Computed values

* layered hexagonal (held flat) AlN with Gd on 8.33% of the cation sites, clamped to the wurtzite phase's (0001) plane at -3% biaxial strain, one quasi-random Al44Gd4N48 cell: r2SCAN+rVV10 volume per cation 21.89 Å3, axial ratio c/a 1.741, σ<sub>∥</sub> (mean in-plane stress, tensile positive) -25.5 GPa
* amorphous In-Zn oxide (In:Zn = 1:3), O atom (neighbours Zn at 1.94 Å (which has 4 O), Zn at 1.97 Å (4 O), In at 2.29 Å (5 O), In at 2.47 Å (6 O); 1.57 Å from the defect) at an O vacancy holding one H (charge -1; as H on metal; the missing O was bonded to 2 In and 2 Zn; nearest metals Zn at 1.8 Å, In at 2.0 Å, In at 2.3 Å, Zn at 2.4 Å and Zn at 3.3 Å): r2SCAN ΔSCF (remark: not checked against measurements; a learned potential made the glass; it may ionize in a larger cell; metals trap two of the electrons, and in HSE06 such forms are almost never as stable as charge +1; without the cell's charged background, about 0.2 eV higher per unit of positive charge) core-electron binding energy shift ΔCEBE of O 1s from the O mean in the defect-free film -0.69 eV
* hydrogen interstitial in a-InGaZnO<sub>4</sub>: DD-PBE0 (remark: a learned potential made the glass; not checked against measurements; some of its traps are shallow in r2SCAN, and may ionise in a larger cell) standard deviation of the (+1/-1) charge transition level over sites 0.21 eV, site-to-site variation (standard deviation) of the +1/-1 level, after any energetically favourable hop at each charge 0.21 eV
* the aqueous equilibrium [Ru(H2O)6]²⁺ + C2H8N2 ⇌ [Ru(C2H8N2)(H2O)4]²⁺ + 2 H2O, ligand, in any protonation state: ethylenediamine: DLPNO-CCSD(T)/CBS//B3LYP-D4 plus ωB97M-V/SMD solvation with no outer waters (remark: the same calculation in ωB97M-V/SMD missed its lab check; the method's mean absolute error on like measurements is 9.5 log units) base-10 logarithm of the binding constant K at 25 °C 24.2
* SiO<sub>2</sub> (amorphous, OH surface density 4.1/nm²), etch step (*O)3SiCl + HCl(g) + H2O(g) → (*O)2SiCl2 + *OH + H2O(g) (HCl breaking the Si-O back bond, with H2O as the proton's relay), reacting Si initially has nearest neighbors O at 1.60, 1.62 and 1.64 Å and Cl at 2.04 Å and loses its bond to the one at 1.64 Å, 1.45 nm² cell: HSE06-D3(BJ)//r2SCAN+rVV10 (remark: r2SCAN+rVV10 missed its lab check on barriers; one patch of a glass that a learned potential made; one site of one small amorphous model; the reference surface relaxed to a lower form; the surface is metastable, as it has a lower form) E<sub>a</sub> (from the adsorbed state) 1.17 eV, energy of the transition state with respect to the infinitely separated reactants 0.13 eV, ΔE‡_rev (adsorbed products → TS) 1.82 eV
* the first intermediate in the aqueous cleavage of the Si-O bond of SiF3-OSiH3 (a cluster model of SiO2) by water (helped by F⁻), 3 further explicit waters, etchant at 1 mol/L, associative path; at this point: adduct: ωB97M-V/SMD//B3LYP-D4 WBI of the Si–O bond to the leaving group 0.69, IAO net charge q(Si) of the central atom 2.04 e, IAO charge on the leaving O -1.03 e
* Ge(111) surface covered with adsorbed hydrogen, reaction Si3H8(g) + H* → Si2H5* + SiH4(g) (exchange with a surface group; the molecule's Si atom gives one of its own H atoms to the leaving group, and takes the surface's) at a surface Ge atom, surface cell area 1.25 nm²: ωB97M-V//r2SCAN+rVV10 (remark: not checked against measurements) E<sub>a</sub> from the adsorbed state 1.67 eV, E<sub>TS</sub> − E(separated reactants) 1.27 eV, ΔE‡_rev (adsorbed products) 2.07 eV, energetic span of the reaction path, desorption included (largest rise from any state to a later one) 1.67 eV
* MoO<sub>2</sub>(HBr)(NH<sub>2</sub>) adsorbate on the mixed molybdenum/nitrogen termination of beta-Mo<sub>2</sub>N(001): r2SCAN+rVV10//rev-vdW-DF2 (remark: the same calculation in rev-vdW-DF2 missed its lab check; some starts fell apart, so it may be short-lived) formation energy referenced to solid Mo and gas-phase HBr, NH<sub>3</sub>, H<sub>2</sub>O and H<sub>2</sub> -3.73 eV
* Cu at the Σ3 (111)[1-10] symmetric tilt grain boundary (coherent twin) in fcc Ir, substituting for Ir, 5.21 solute atoms per nm²: PBEsol + Landauer transport (remark: the same calculation in r2SCAN missed its lab check on pure metals' clean boundaries; may not be converged) impurity-induced excess boundary resistance (resistance × area) 0.388 fΩ m², area-specific resistance 0.485 fΩ m², R̄ 48.1 %, Landauer conductance per unit area 0.9934 ×10¹⁵ S/m²
* rhombohedral BTO (R3m, rhombohedral), Sr<sub>Ba</sub> defect, under the most favourable growth conditions for the dopant, Δμ_Sr = -5.08 eV and Δμ_Ba = -4.86 eV relative to the elemental phases: r2SCAN with HSE06 band edges (remark: not checked against measurements) formation energy at the VBM for charge state 0 0.11 eV, formation energy ΔE<sub>f</sub> with the Fermi level at the center of the bandgap 0.11 eV
* pair of neutral Se and Cd atoms in vacuum, ΔE = E<sub>pair</sub> − ΣE_atom, lowest electronic state identified: scalar-relativistic LDA (remark: not checked against measurements) interaction energy ΔE<sub>int</sub> at 1.3 Å 43.47 eV, interaction energy ΔE<sub>int</sub> at 1.4 Å 27.25 eV, interaction energy ΔE<sub>int</sub> at 1.5 Å 16.74 eV, interaction energy ΔE<sub>int</sub> at 1.6 Å 9.849 eV, interaction energy ΔE<sub>int</sub> at 1.8 Å 2.385 eV, interaction energy ΔE<sub>int</sub> at 2 Å -0.635 eV
* o-hafnia (Pca2<sub>1</sub>, orthorhombic), V<sub>O</sub>–H<sub>i</sub> complex, most stable configuration of each charge state: HSE (remark: not checked against measurements) formation energy change ΔE<sub>form</sub> at the VBM for defect charge -3 and a -1.5% hydrostatic change in cell volume 144 meV, formation energy change ΔE<sub>form</sub> at the VBM for defect charge -3 and a +1.5% hydrostatic change in cell volume -133 meV, formation energy at -2% (001) biaxial strain relative to the unstrained crystal, charge state -3, Fermi level at the valence band maximum -79 meV, formation energy at +2% (001) biaxial strain relative to the unstrained crystal, charge state -3, Fermi level at the valence band maximum -78 meV, formation energy relative to the unstrained crystal at -1% strain under [100] uniaxial stress, charge -3, Fermi energy at the valence band edge -77 meV, formation energy relative to the unstrained crystal at +1% strain under [100] uniaxial stress, charge -3, Fermi energy at the valence band edge 57 meV
* polar orthorhombic ZrO<sub>2</sub> (space group Pca2_1) with 12.5% of the cations replaced by Sc and 12.5% by Nb, zero external stress, random alloy modelled by one Zr<sub>24</sub>Sc<sub>4</sub>Nb<sub>4</sub>O<sub>64</sub> SQS: DFT-LDA orientationally averaged static dielectric constant, clamped cell 25.9, long-axis (a) static dielectric constant, strain-clamped 22.7, low-frequency dielectric constant along [010], clamped cell 28.2, ε<sub>33</sub>^S (static, polar axis c) 26.7
* rhombohedral LAO, F<sub>O</sub>–H<sub>i</sub> complex, most stable configuration of each charge state: HSE (remark: rough, as the host's stress is far from linear; the pair may not be bound; it may have changed its form; not checked against measurements) formation enthalpy change of the defect in charge state +2 with uniaxial loading along [100] to -1% strain, preferred orientation, Fermi energy at the valence-band edge 106 meV
* CH<sub>3</sub>CH* → CH<sub>3</sub>C* + H* on the Si-terminated CoSi<sub>2</sub>(111) surface: optB88-vdW//rev-vdW-DF2 (remark: the same calculation in rev-vdW-DF2 missed its lab check) activation energy from the adsorbed reactant 1.44 eV
* bare Cu(111) surface, Si atom (bonded to 3 H, and to 2 Cu of the surface; one of 2 alike) of intact adsorbed Si3H8, surface coverage 1.14 nm⁻²: r2SCAN ΔSCF on r2SCAN+rVV10 geometries (remark: not checked against measurements; partly dissociated, with a bond stretched by over 18%) Si 2p3/2 core-electron binding energy shift (ΔCEBE) from Si attached to 3 H and another Si in an isolated Si<sub>3</sub>H<sub>8</sub> molecule, with the adsorbate-free slab's work function added -1.79 eV, Si 2p3/2 BE shift due to initial-state effects (reference: Si attached to 3 H and one other Si in an isolated Si<sub>3</sub>H<sub>8</sub> molecule, after addition of the work function of the surface without adsorbate) 1.10 eV, Si 2p3/2 final-state shift vs. Si bonded to 3 H and one Si in gas-phase Si<sub>3</sub>H<sub>8</sub> after addition of the adsorbate-free substrate's work function -2.89 eV
* W at the (10-11)[1-210] symmetric tilt grain boundary in hcp Ru, substituting for Ru, 2.53 solute atoms per nm²: r2SCAN + Landauer transport (remark: this method missed its lab check on pure metals' clean boundaries; may not be converged) impurity-induced excess boundary resistance (resistance × area) 0.076 fΩ m², area-specific resistance 0.360 fΩ m², R̄ 36.9 %, Landauer conductance per unit area 1.025 ×10¹⁵ S/m²
* amorphous InGaZnO_x (In/Ga/Zn molar ratio 3/1/2), O atom (bonded to 3 In and 1 Zn; 2.85 Å from the defect) at interstitial H (charge +1; as a hydroxyl; nearest metals Zn at 2.5 Å, Ga at 2.5 Å, In at 2.6 Å, In at 2.8 Å and In at 2.9 Å): r²SCAN (remark: not checked against measurements; a learned potential made the glass; without the cell's charged background, about 0.2 eV higher per unit of positive charge; with the core hole its sign may differ) initial-state O 1s core-level shift (CLS) from the mean O binding energy in the defect-free film -0.16 eV, initial-state O 1s core-level shift (CLS) from the same atom's binding energy in the pristine structure 0.23 eV
* Pca2₁ ZrO<sub>2</sub> with 18.8% Sm on cation sites, compensated by vacancies on 4.69% of O sites, no applied stress, random alloy modelled by one Zr<sub>26</sub>Sm<sub>6</sub>O<sub>61</sub> SQS, single-domain, axis convention: 1 the longest axis, 3 parallel to P on the fluorite-referenced branch: r²SCAN (remark: not checked against measurements; the polar phase is strongly distorted) piezoelectric charge coefficient (d33) 0.9 pm/V, piezoelectric charge coefficient (d31) -0.9 pm/V, piezoelectric charge coefficient (d32) -2.1 pm/V, piezoelectric charge coefficient (d15) 2.5 pm/V, piezoelectric charge coefficient (d24) 10.0 pm/V, d<sub>33,f</sub> with in-plane substrate clamping, along c -0.13 pm/V
* gas-phase ion-pair formation e⁻ + ZnMe(hfac) → Zn(hfac)⁻ + CH3⁺ + e⁻, hfac: hexafluoroacetylacetonato: r2SCAN-D4//ωB97X-D3(BJ) (remark: not checked against measurements) thermodynamic energy threshold E<sub>thr</sub> at 0 K 10.85 eV
* CH<sub>3</sub>CH<sub>2</sub>C* → CH<sub>3</sub>CHC* + H* on the Al-terminated RuAl(100) surface: RPBE//rev-vdW-DF2 activation energy from the adsorbed reactant 0.66 eV
* gaseous In(OH)3⁻, doublet, anion of: trihydroxoindium: ωB97X-D3(BJ) indium–oxygen distance (centre to ligand) 2.083 angstrom, ∠O–In–O 105 deg
* Pca2₁ Hf<sub>0.5</sub>Zr<sub>0.5</sub>O<sub>2</sub> with 6.25% Cd on cation sites, compensated by vacancies on 3.12% of O sites, zero external stress, random alloy modelled by one Hf<sub>15</sub>Zr<sub>15</sub>Cd<sub>2</sub>O<sub>62</sub> SQS: GGA-PBEsol orientationally averaged static dielectric constant, clamped cell 23.8, long-axis (a) static dielectric constant, strain-clamped 21.3, low-frequency dielectric constant along [010], clamped cell 24.9, ε<sub>33</sub>^S (static, polar axis c) 25.1
* pair of neutral Y and Os atoms in vacuum, collision: head-on, energy: CM frame, electronic state: lowest found: scalar-relativistic r2SCAN (remark: not checked against measurements; lacks spin-orbit coupling, which matters here) minimum approach distance at an energy of 1 eV 1.709 angstrom, minimum approach distance at an energy of 3 eV 1.658 angstrom, minimum approach distance at an energy of 10 eV 1.543 angstrom, minimum approach distance at an energy of 30 eV 1.382 angstrom, minimum approach distance at an energy of 100 eV 1.160 angstrom